Simulation summary

Task: estimate the rev-vdW-DF2 result for the band of the symmetric N-C stretch of CH3 bonded to N (2 modes per cell) at the reacting site before the step O-Hf(C5H5)(NMe2)2* → O-HfH(C5H5)(NMe2)* + MeN=CH2 (earlier: HfCp(NMe2)3 binds at O-H and loses NMe2 as HNMe2) on hydroxylated (101) face of α-cristobalite SiO2 with 4.9 OH nm⁻² present as single silanols (1.6 nm² supercell) (remark: not checked against measurements).
Answer: out-of-plane IR intensity per cell 21 km/mol

Task: estimate the DFT-PBEsol result for the band of the umbrella of GeH3 bonded to Si (mixed with the umbrella of GeH3 bonded to Ge; one mode per cell) at the reacting site after the step Ge2H6(g) → GeH3* + GeH3* (at the two atoms of one dimer (bare Si and bare Ge)) on otherwise hydrogen-saturated 2×1 silicon (001) surface (2.4 nm² supercell) (remark: not checked against measurements; the product may have lower forms).
Answer: out-of-plane IR intensity per cell 140 km/mol

Task: estimate the rev-vdW-DF2 result for the band of the bend of CH bonded to two C and Ru (mixed with the C-C stretch of CH bonded to two C and Ru; the highest in wavenumber of 7 such; 2 modes per cell) at the reacting site after the step Ru(chd)(CO)3 → Ru(chd)(CO)2* + CO (chd = 1,3-cyclohexadiene) on β-Si3N4(0001) with 6.0 NH2/nm² and 6.0 NH/nm² (1.5 nm² supercell) (remark: not checked against measurements; the product may have lower forms).
Answer: out-of-plane IR intensity per cell 0.0 km/mol

Q: What does r²SCAN+rVV10 give for the band of the skeletal bend at Si bonded to Cl, two O and Si (mixed with the symmetric Si-Cl stretch of Cl bonded to Si; one mode per cell) at the reacting site after the step O-Si(SiCl3)Cl2* + H2O → O-Si(SiCl3)Cl(OH)* + HCl (earlier: Si2Cl6 binds at O-H and loses Cl as HCl; SiCl3 = trichlorosilyl) on amorphous InGaZnO4 with a surface OH density of 6.9 nm⁻² (1.2 nm² supercell) (remark: not checked against measurements; one small patch, and a learned potential made the glass; the product may have lower forms)?
A: The out-of-plane IR intensity per cell is 7.0 km/mol.

Q: What does DFT-PBEsol give for the band of the C-H stretch of CH bonded to two C and Ru (4 modes per cell) at the reacting site after the step O-H* + Ru(EtCp)(dmpd) → O-Ru(EtCp)* + Hdmpd (dmpd = 2,4-dimethylpentadienyl) on hydroxylated m-HfO2(-111) with 2.3 terminal and 2.3 bridging OH groups per nm² (1.3 nm² supercell) (remark: not checked against measurements; the product may have lower forms)?
A: The out-of-plane IR intensity per cell is 2.0 km/mol.

Q: What does DFT-PBEsol give for the band of the antisymmetric deformation of CH3 bonded to three Ru (6 modes per cell) at the reacting site after the step AlMe2* → AlMe* + Me* (earlier: AlMe3 monomer dissociates at its bond to Me) on pristine Ru(0001) slab (1.0 nm² supercell) (remark: not checked against measurements; one Me had left the Al atom beforehand, which the equation doesn't show; the product may have lower forms)?
A: The out-of-plane IR intensity per cell is 0.3 km/mol.

Q: What does DFT-PBEsol give for the band of the bend of OH bonded to three La (mixed with the Hf-O stretch of O bonded to Hf and three La; skeletal bend at La bonded to eight O; the 2nd highest in wavenumber of 3 such; one mode per cell) at the reacting site after the step O-HfCl3* + H2O → O-HfCl2(OH)* + HCl (earlier: HfCl4 binds at O-H and loses Cl as HCl) on hydroxylated hexagonal La2O3(0001), with 10.0 OH per nm² (1.2 nm² cell) (remark: not checked against measurements; one of several forms of this termination; the product may have lower forms; less sure, as it couples to atoms that were held)?
A: The out-of-plane IR intensity per cell is 62 km/mol.

Task: estimate the rev-vdW-DF2 result for the band of the bend of GeH bonded to three Ge (24 modes per cell) on Ge(110), with one H on each top Ge atom (1.4 nm² cell) (remark: not checked against measurements).
Answer: out-of-plane IR intensity per cell 15 km/mol

Task: estimate the r²SCAN+rVV10 result for the band of the antisymmetric deformation of CH3 bonded to N (mixed with the umbrella of CH3 bonded to N; the higher in wavenumber of 2 such; 16 modes per cell) at the reacting site after the step Hf(NMe2)4 → Hf(NMe2)3* + NMe2* on pristine Ir(111) slab (1.0 nm² supercell) (remark: not checked against measurements; the product may have lower forms).
Answer: out-of-plane IR intensity per cell 13 km/mol

Q: What does r²SCAN+rVV10 give for the band of the antisymmetric Mo-C stretch of C bonded to three Mo, O and W (the 2nd highest in wavenumber of 3 such; one mode per cell) at the reacting site after the step W(CO)6 → W(CO)5* + CO* on pristine Mo(110) slab (1.1 nm² supercell) (remark: not checked against measurements; the product may have lower forms)?
A: The out-of-plane IR intensity per cell is 0.6 km/mol.

Task: estimate the rev-vdW-DF2 result for the band of the C-O stretch of O bonded to C and W (mixed with the umbrella of CH3 bonded to C; the lower in wavenumber of 2 such; 2 modes per cell) at the reacting site after the step Ru(dmbd)(CO)3 → Ru(dmbd)(CO)2* + CO* (dmbd = 2,3-dimethylbutadiene) on pristine W(110) slab (1.1 nm² supercell) (remark: not checked against measurements; the product may have lower forms).
Answer: out-of-plane IR intensity per cell 5.6 km/mol